With r2SCAN meta-GGA, we obtain for Al on Ga's site with added H near the interface of amorphous Al2O3 on β-Ga2O3(-201) (0.5 Å on the β-Ga<sub>2</sub>O<sub>3</sub> side of interface 1) (remark: one site in one model; shallow levels aren't counted) a stable charge across the gap of β-Ga2O3 of 1 e.